Simulation summary

r2SCAN gives Nb2CS MAX phase [P63/mmc] a weight gain in the first step of aluminum uptake of 2.3 %.